rev-vdW-DF2//r2SCAN+rVV10 predicts that the reaction HfCp(NMe2)3 → Hf(C5H5)(NMe2)2* + NMe2* (HfCp(NMe2)3 = (cyclopentadienyl)tris(dimethylamido)hafnium) at a full inhibitor layer of isopropanol (bound by iPrOH → C3H7O* + ½ H2; 3.4 per nm²), less one molecule per cell, on bare copper(111) (slab cell with a surface area of 1.48 nm²) (remark: not checked against measurements; a lower path may exist; the inhibitors move aside, over an unknown barrier) has a transition-state energy (relative to the separated reactants) of 1.56 eV, an activation barrier (from the adsorbed state) of 2.49 eV and a shift of the transition-state energy by the inhibitor (inhibited less uninhibited surface, each at its best site) of 1.75 eV.
rev-vdW-DF2//r2SCAN+rVV10 predicts that the reaction [C2H5S]* + Ru(EtCp)2 → EtCp* + [C2H5S]Ru(EtCp) (Ru(EtCp)2 = bis(ethylcyclopentadienyl)ruthenium) at a full inhibitor layer of diethyl sulfide (bound by Et2S → C2H5S* + C2H5*; 2.2 per nm²) on bare TiN(100) (1.78 nm² cell) (remark: not checked against measurements; an unconfirmed saddle) has a transition-state energy (relative to the separated reactants) of 0.85 eV and an activation barrier (from the adsorbed state) of 1.65 eV.
r2SCAN+rVV10 gives the reaction SiH(NMe2)3 → SiH(NMe2)2* + NMe2* (SiH(NMe2)3 = tris(dimethylamino)silane) at a full inhibitor layer of butanethiol (bound by BuSH → C4H9S* + ½ H2; 6.1 per nm²), less one molecule per cell, on bare tungsten(110) (slab cell with a surface area of 1.48 nm²) (remark: not checked against measurements; from a constrained structure, not a true saddle; the inhibitors move aside, over an unknown barrier; the reference layer relaxed to a lower form) a transition-state energy (relative to the separated reactants) of 3.96 eV, an activation barrier (from the adsorbed state) of 4.49 eV and a shift of the transition-state energy by the inhibitor (inhibited less uninhibited surface, each at its best site) of 6.05 eV.
optB88-vdW//r2SCAN+rVV10 predicts that the reaction HfCp2Me2 → C12H15Hf* + H* (by C-H scission; HfCp2Me2 = bis(cyclopentadienyl)dimethylhafnium) at a full inhibitor layer of 3-hexyne (bound by hexyne → C6H9* + ½ H2; 3.2 per nm²) on bare ruthenium(0001) (slab cell with a surface area of 1.57 nm²) (remark: not checked against measurements; the inhibitors move aside, over an unknown barrier) has a transition-state energy (relative to the separated reactants) of 2.14 eV, an activation barrier (from the adsorbed state) of 2.96 eV, a shift of the transition-state energy by the inhibitor (inhibited less uninhibited surface, each at its best site) of 3.11 eV and a reaction energy (from the separated reactants to the adsorbed products) of 1.27 eV.
optB88-vdW//r2SCAN+rVV10 gives the reaction [C4H9S]* + MoO2Cl2 → Cl* + [C4H9S]MoO2Cl at a full inhibitor layer of butanethiol (bound by BuSH + F* → C4H9S* + HF; 4.2 per nm²) on amorphous HfO2 surface with 6.7 F atoms per nm² (slab cell with a surface area of 1.19 nm²) (remark: not checked against measurements; an unconfirmed saddle; one patch of a glass that a learned potential made; the slab has a lower form) a transition-state energy (relative to the separated reactants) of -0.65 eV and an activation barrier (from the adsorbed state) of 0.34 eV.
ωB97M-V//r2SCAN+rVV10 gives the reaction [C2H3O2]* + RuCpEt(CO)2 → [C2H3O2]Ru(C5H5)Et(CO)* + CO (RuCpEt(CO)2 = dicarbonyl(cyclopentadienyl)(ethyl)ruthenium) at a full inhibitor layer of acetic acid (bound by AcOH + OH* → C2H3O2* + H2O; 3.4 per nm²), less one molecule per cell, on amorphous SiO2 with 4.1 OH per nm² (1.45 nm² cell) (remark: not checked against measurements; an unconfirmed saddle; one patch of a glass that a learned potential made; the slab has a lower form) a transition-state energy (relative to the separated reactants) of 1.86 eV and an activation barrier (from the adsorbed state) of 2.66 eV.